loss of one Cl atom from adsorbed RhCl(CO)2 to the Rh(111) surface, leaving Rh(CO)2* and Cl*, at an oxygen precoverage of 9.9 atoms per nm², 1.01 nm² cell | rev-vdW-DF2 (remark: the layer rearranges into a higher form than its reference, and a lower one may exist; the search may have missed a lower arrangement of the layer) | breaking Rh-Cl bond distance at the TS: 2.77 Å | abs(ν_imag) at the TS, rigid slab: 38 1/cm | net Bader charge of the adsorbate at the transition state: 0.23 e | ZPE correction to E_a,fwd: -0.03 eV